Calculated properties

Q: What does r2SCAN+rVV10 give for the band of the bend of NH bonded to Al and Hf (mixed with the Hf-N stretch of NH bonded to Al and Hf; the higher in wavenumber of 2 such; one mode per cell) at the reacting site after the step N-H* + HfCl4 → N-HfCl3* + HCl on AlN(10-10) surface with each top-layer Al capped by one NH<sub>2</sub> and each top-layer N by one H (0.9 nm² surface cell) (remark: noisy force constants; the product may have lower forms)?
A: The harmonic wavenumber is 978 cm-1.

Q: What does PBEsol ΔSCF on r2SCAN geometries give for a nearest-neighbor Pt<sub>Si</sub>–Sb<sub>Si</sub> pair in diamond cubic Si in #227 (charge -1, atom: Si with 1 Pt at 2.31 Å and 3 Si at 2.32 to 2.33 Å, 2.3 Å from the defect) (remark: such values missed their lab check; the ground state's spin is unsure; one k-point can split like atoms by about 0.3 eV; the frozen core may make Si's shifts 10 to 20% too large)?
A: The core-level Si 2p binding-energy shift (relative to the perfect crystal) is -0.94 eV.

Q: What does harmonic transition-state theory on optB88-vdW//rev-vdW-DF2 give for the H<sub>2</sub>O(a) + O(a) → 2 OH(a) step on the RuAl(110) slab with both Al and Ru in the terminating layer (remark: the same calculation in rev-vdW-DF2 missed its lab check on barriers)?
A: The log10 of the forward rate constant in s⁻¹ (200 °C, per site at unit coverages) is 9.7, the log10 of the forward rate constant in s⁻¹ (300 °C, per site at unit coverages) is 10.0, the log10 of the forward rate constant in s⁻¹ (400 °C, per site at unit coverages) is 10.2 and the log10 of the backward rate constant in s⁻¹ (300 °C, per site at unit coverages) is 7.4.

Q: What does r2SCAN+rVV10 give for a single Cu adatom on Mo(211) (remark: the slab's magnetism may be an artefact)?
A: The energy change on exchange with a surface atom is 0.880 eV.

Q: What does r2SCAN+rVV10 give for the band of the rock of CH3 bonded to N (the 2nd highest in wavenumber of 4 such; one mode per cell) at the reacting site after the step N-H* + Hf(NMe2)4 → N-Hf(NMe2)3* + HNMe2 on a-Si<sub>3</sub>N<sub>4</sub> with 4.3 NH<sub>2</sub> sites/nm² and 4.3 NH sites/nm² (1.2 nm² surface cell) (remark: not checked against measurements; one small patch, and a learned potential made the glass; the product may have lower forms)?
A: The infrared intensity (per cell, field normal to the surface) is 0.5 km/mol.

Q: What does r²SCAN give for an O atom (bonded to 3 In and 1 Zn; 2.97 Å from the defect) at an O vacancy with one H 4.2 Å away (charge +1; as H on metal; the missing O was bonded to 3 In and 1 Zn; the metals nearest to the vacant site are In at 2.0 Å, In at 2.3 Å, In at 2.5 Å, Zn at 2.6 Å and Zn at 2.6 Å) in In-Zn-O in the amorphous phase (In:Zn at. ratio 1:1) (remark: such values missed their lab check; a learned potential made the glass)?
A: The quadrupole coupling C_Q of ¹⁷O is 1.46 MHz and the field-gradient asymmetry η is 0.84.

Q: What does r2SCAN+rVV10 give for MgCp2 adsorbed on bare wurtzite ZnO(10-10) (adsorbed as the whole molecule, 0.75 per square nanometre) (remark: partly dissociated, with a bond stretched by over 18%)?
A: The shortest bond from adsorbate C to surface Zn is 2.31 Å, the shortest bond from adsorbate Mg to surface O is 1.99 Å, the largest change in Mg-C bond length on adsorption is 1.654 Å, the largest change in C-C bond length on adsorption is 0.024 Å and the largest change in C-H bond length on adsorption is 0.015 Å.

Task: estimate the optB88-vdW//rev-vdW-DF2 result for cleavage of SiH<sub>2</sub>Cl<sub>2</sub>* into SiHCl<sub>2</sub>* + H* on a NbSi<sub>2</sub>(10-12) slab terminated by Si and pre-covered by 7.8 CH<sub>3</sub> per nm² (supercell area of 1.53 nm²) (remark: the same calculation in rev-vdW-DF2 missed its lab check on clean surfaces' barriers; the surface itself rearranges; the layer rearranges into a higher form than its reference, and a lower one may exist; may include a further rebuilding of the surface; the barrier may be far too high, as the top wasn't joined to the reactant; no saddle, as the path falls straight to the products).
Answer: energy of the proposed path's top above the separately adsorbed products 1.33 eV

Q: What does DLPNO-CCSD(T)/CBS//B3LYP-D4 plus ωB97M-V/SMD solvation with no outer waters and a literature proton hydration energy give for the formation of the [Ag(CH<sub>2</sub>N<sub>5</sub>)(OH)]⁻ anion by H⁺ release from aqueous [Ag(CH<sub>2</sub>N<sub>5</sub>)(H<sub>2</sub>O)] (ligand, in any protonation state: 5-aminotetrazolate) (remark: the same calculation in ωB97M-V/SMD missed its lab check; the method's mean absolute error on like measurements is 4.4 log units)?
A: The pKa at 25 °C is 11.1.

Task: estimate the r²SCAN result for the (0001) surface of hexagonal SiC in #186 (top Si atom of the Si-terminated face of a 20.2 Å wurtzite slab with an C-terminated back face, cut between layers spaced 1.90 Å, relaxed in a 1×1 supercell) (remark: may depend on the slab's thickness).
Answer: outward displacement from the bulk site 0.00 Å, lateral displacement from the bulk site 0.00 Å, Bader charge 2.07 e, shortest Si-C distance 1.878 Å and atomic magnetic moment 0.28 μB

Task: estimate the HSE06 result for a nearest-neighbor F<sub>O</sub>–Y<sub>Hf</sub> pair in monoclinic HfO<sub>2</sub> (charge -1, spin 1/2, on the O site with 3 Hf at a mean 2.08 Å, about C1 symmetry, nucleus: Hf with 7 O at 2.07 to 2.25 Å, 3.19 Å from the atom with the most spin) (remark: hardly checked against measurements for such a metal; the orbital term is left out, and may be large; the isotropic part lacks core polarization).
Answer: principal ¹⁷⁷Hf hyperfine value (smallest in size) -6.67 MHz, principal ¹⁷⁷Hf hyperfine value (middle in size) -23.7 MHz and principal ¹⁷⁷Hf hyperfine value (largest in size) -25.9 MHz

Q: What does PBEsol with a finer k-mesh on r2SCAN+rVV10 geometries give for a shorted capacitor of wurtzite Al0.67Sc0.33N (0001) between Ru(0001) electrodes (8 cation planes thick, ordered alloy with zigzag chains of the rarer cation, hcp Ru strained to fit the film, abrupt single-domain model, with 1 N added for each outermost cation at its top interface, polarized toward the top interface) (remark: not checked against measurements; includes any change in the interface's reconstruction)?
A: The energy change from the stoichiometric interface (relative to N2 at 0 K, uncorrected) is -1.00 eV per N added.

Task: estimate the r²SCAN result for polar orthorhombic (Pca21) ZrO<sub>2</sub> with Zn on 3.12% of the cation sites and compensating vacancies on 1.56% of the O sites ((001) film under +2% biaxial strain, one quasirandom Zr<sub>31</sub>ZnO<sub>63</sub> supercell, lowest of the unconstrained polarization-reversal paths found, 32 f.u. reversed) (remark: not checked against measurements; the path passes a structure below both polar states).
Answer: switching barrier 9.1 meV per formula unit

Task: estimate the ωB97M-V/SMD//B3LYP-D4 result for the water-phase oxidation of Ge-H in the SiGe model cluster Ge(SiH<sub>3</sub>)<sub>3</sub>-H by H<sub>2</sub>O<sub>2</sub> with HF (3 extra explicit H2O, preassociated etchant at 1 mol/L, concerted oxidation) (remark: this method missed its lab check; the change with temperature is unreliable; B3LYP-D4 and ωB97M-V disagree, so the saddle may be misplaced; probably too high, as this functional overestimates saddles with a long O-O bond; ωB97M-V's barriers for Ge and SiGe are far above those from measured etch rates).
Answer: Gibbs energy barrier at 80 °C (largest rise from the reactants or any minimum reached first) 155.9 kJ/mol and log10 of the Eyring rate per bond in s⁻¹ (80 °C, 1 mol/L of preassociated etchant) -10.2

Task: estimate the r²SCAN result for interstitial In in amorphous Ta<sub>50</sub>N<sub>32</sub>O<sub>18</sub> (initially placed in the largest voids and relaxed, averaged over sites) (remark: a learned potential made the glass).
Answer: Bader charge of In (at rest) 0.79 e, Bader volume of In (at rest) 18.6 Å³, magnetic moment of In (at rest) 0 μB and distance from In to its nearest atom (at rest) 2.19 Å

Q: What does harmonic transition-state theory on RPBE//rev-vdW-DF2 give for the reaction Ru(dmpd)2* → Ru(CH3C(CH)CHC(CH2)CH3)(dmpd)* + H* on Ru(0001) precovered with 5.0 O per nm² (1.59 nm² cell, dmpd: 2,4-dimethylpentadienyl) (remark: any barrier to entering the layer is left out; may be too fast, as any rise to the separated fragments isn't counted)?
A: The log10 of the reaction probability per collision from the gas (300 °C, if the layer doesn't block it) is -18.5.

Q: What does HSE06 on r2SCAN geometries give for an H atom (of a hydroxyl; nearest O at 1.000 and 1.71 Å; its O has Zn at 1.96 Å (which has 4 O), Zn at 2.18 Å (5 O), In at 2.28 Å (6 O)) at interstitial H (charge -1; as a hydroxyl; nearest metals Zn at 2.5 Å, Zn at 2.7 Å, In at 2.8 Å, Zn at 2.8 Å and In at 3.1 Å) in In-Zn-O in the amorphous phase (In:Zn at. ratio 1:2) (remark: such values missed their lab check, which had only other elements; a learned potential made the glass; it may ionize in a larger cell; metals trap two of the electrons, and in HSE06 such forms are almost never as stable as charge +1; includes a lasting rearrangement of the glass)?
A: The quadrupole coupling C_Q of ²H is 0.194 MHz and the field-gradient asymmetry η is 0.03.

Task: estimate the rev-vdW-DF2 result for the band of the symmetric Ru-C stretch of CH bonded to two C and Ru (mixed with the skeletal bend at Ru bonded to seven C and O; one mode per cell) at the reacting site after the step O-H* + RuCpEt(CO)2 → O-Ru(C5H5)(CO)2* + C2H6 on alpha-cristobalite SiO<sub>2</sub> (101) surface carrying 4.9 × 10¹⁴ single silanols/cm² (1.6 nm² surface cell) (remark: the product may have lower forms).
Answer: mean length of the stretching bonds 2.292 Å

Q: What does harmonic transition-state theory on rev-vdW-DF2 give for the elementary step ZrBr₄(ads) + AlCl₂(ads) → AlBrCl₂(ads) + ZrBr₃(ads) on Al-terminated D0_23 ZrAl₃(110) (remark: this method missed its lab check on barriers)?
A: The log10 of the forward rate constant in s⁻¹ (200 °C, per site at unit coverages) is 5.2, the log10 of the forward rate constant in s⁻¹ (300 °C, per site at unit coverages) is 6.4, the log10 of the forward rate constant in s⁻¹ (400 °C, per site at unit coverages) is 7.3 and the log10 of the backward rate constant in s⁻¹ (300 °C, per site at unit coverages) is 9.9.

Q: What does HSE06-D3(BJ)//r2SCAN+rVV10 give for the ligand transfer F* + TiCl4 → Cl* + TiFCl3, which hands Cl to a top Y atom (originally bonded to 3 O and 3 F) on fluorinated bixbyite Y<sub>2</sub>O<sub>3</sub>(111) with 3.1 F/nm² (1.94 nm² supercell) (remark: not checked against measurements; the ligand ends on another atom)?
A: The reaction energy (from the separated reactants to the separated products) is -0.72 eV.

Q: What does LAK on r2SCAN geometries give for an In atom (bonded to 6 O at 2.10 to 2.38 Å) in In-Ga-O in the amorphous phase (In:Ga at. ratio 1:2) (quenched, defect-free, sample ID 8) (remark: such values missed their lab check, which had only other elements; a learned potential made the glass)?
A: The quadrupole coupling C_Q of ¹¹⁵In is 279 MHz.

Q: What does HSE06 give for oxygen interstitial close to the amorphous Al<sub>2</sub>O<sub>3</sub>/amorphous InGaZnO<sub>4</sub> interface (1.5 Å inside amorphous InGaZnO<sub>4</sub> from interface 2, 1×Al + 1×O bonding in charge state 0, 1×Al + 2×In in charge state -2) (remark: one site in one model; includes a wider rearrangement of the stack; not converged with the cell's size; this method missed its lab check)?
A: The effective correlation energy U (charge -1) is -0.45 eV.

Task: estimate the r2SCAN+rVV10 on r2SCAN geometries result for interstitial Pd in amorphous Si<sub>3</sub>N<sub>4</sub> (mean of per-cell minimum-energy sites) (remark: not checked against measurements; a learned potential made the glass; the guest binds to a flaw of the glass in some cells).
Answer: transition level above valence band (+2/+1) 0.36 eV and transition level above valence band (+1/0) 0.71 eV

Q: What does r2SCAN+rVV10//rev-vdW-DF2 give for SiI2N(C(CH3)(NCH(CH3)2))(CH(CH3)2) adsorbed on Ni/Si-terminated NiSi(010) (axes b < a < c) (remark: the same calculation in rev-vdW-DF2 missed its lab check; some starts fell apart, so it may be short-lived)?
A: The formation energy (against CH4(g), NH3(g), SiH4(g), HI(g) and H2(g)) is 2.96 eV.

Q: What does r²SCAN give for an In atom (bonded to 5 O; to 6 O without the defect; 2.57 Å from the defect) at an O vacancy holding one H (charge -1; as H on metal; the missing O was bonded to 2 In and 2 Zn; nearest metals Zn at 1.8 Å, Zn at 2.0 Å, In at 2.1 Å, In at 2.6 Å and Zn at 3.8 Å) in InGaZnO<sub>4</sub> with an amorphous structure (remark: such values missed their lab check, which had only other elements; a learned potential made the glass; it may ionize in a larger cell; metals trap two of the electrons, and in HSE06 such forms are almost never as stable as charge +1)?
A: The quadrupole coupling C_Q of ¹¹⁵In is 281 MHz and the field-gradient asymmetry η is 0.47.

Q: What does rev-vdW-DF2 give for an ordered monolayer of the alcohol C4H10O (R-OH → RO* + H*, R = butyl, H* on a surface anion) on bare β-Ga2O3(010) (2.91 molecules per nm², 2 per cell) (remark: this kind of calculation missed its lab check; such tilts were far too large)?
A: The mean tilt of the tails from the surface normal is 66 degrees.

Task: estimate the HSE06 result for C<sub>i</sub> in cubic InAl<sub>3</sub>As<sub>4</sub> in #215 (atomically ordered alloy) (remark: a lower state may be missing; this method missed its lab check).
Answer: transition level above valence band (+1/0) 0.88 eV, transition level below conduction band (+1/0) 1.27 eV, transition level above valence band (0/-1) 1.39 eV and transition level below conduction band (0/-1) 0.76 eV

Task: estimate the rev-vdW-DF2 result for gaseous CoGa2(C5H10O2)2(tBu)4 (C5H10O2 has SMILES CC(C)(C[O-])C[O-]) (from the crystal with space group P-1, Z = 3 per primitive cell, ordered model of the disordered structure).
Answer: dipole moment 0.40 D, mean Co-O bond length 1.933 Å, mean Ga-O bond length 1.985 Å and mean Ga-C bond length 2.007 Å

Q: What does PBEsol ΔSCF on r2SCAN geometries give for a Mo atom (bonded to 1 O at 2.47 Å, 1 Cl at 2.48 Å and 9 Mo at 2.53 to 3.23 Å; bonded to the added Cl; in the electrode's outer plane) at interstitial Cl (2.2 Å into the amorphous Al2O3 from the electrode's outer plane) in a stack of amorphous Al<sub>2</sub>O<sub>3</sub> capacitor with Mo(110) electrodes and 6.2 excess O atoms per nm² (remark: atoms' shifts narrowly missed their lab check; one small model of the interface; the stack has a lower, rebuilt form; includes a wider rearrangement of the stack)?
A: The core-level Mo 3d5/2 binding energy (from the Fermi level, calibrated to one measured line) is 227.99 eV, the core-level Mo 3d binding-energy shift (relative to the mean line inside the electrode without the defect) is -0.14 eV, the initial-state part of the Mo 3d shift (relative to the mean line inside the electrode without the defect) is 0.03 eV and the final-state (screening) part of the Mo 3d shift (relative to the mean line inside the electrode without the defect) is -0.17 eV.

Q: What does harmonic transition-state theory on r2SCAN+rVV10//rev-vdW-DF2 give for the reaction Ti(CH3)Cp2* → Ti(CH3)(Cp)* + (Cp)* on Si/Ti-terminated Ti5Si3(0001) (remark: the same calculation in rev-vdW-DF2 missed its lab check on barriers; run without spin, with rev-vdW-DF2's change with spin added; the program warned about an electronic state; an earlier saddle may be higher)?
A: The log10 of the backward rate constant in s⁻¹ (300 °C, per site at unit coverages) is 4.2.

Q: What does r²SCAN give for ZrN in Fm-3m (in shear on (111) along [-1-12], other stresses relaxed) (remark: past the first instability in r2SCAN)?
A: The lowest phonon frequency (over a small supercell's wavevectors without the translations, negative if imaginary, at 21% shear strain) is -1.00 THz.

Q: What does PBEsol give for tetragonal TaAl<sub>3</sub> in #139 (D0₂₂, ideal tension in [101], relaxed transverse and shear stresses)?
A: The true tensile stress (at 15% tensile strain) is 19.2 GPa and the true tensile stress (at 17.5% tensile strain) is 18.7 GPa.